We ran r²SCAN on a (10-10)-oriented trigonal Co$_{5}$Pd surface in #164 (13.1 Å slab) and found that its γ$_{surf}$ is 2.09 J m⁻².
We ran HSE on a (100)-oriented orthorhombic Y$_{4}$ZnGa$_{3}$ surface in #44 (6.0 Å slab) and found that its density of states within about 0.2 eV of the Fermi energy is 0.728 states/eV per atom.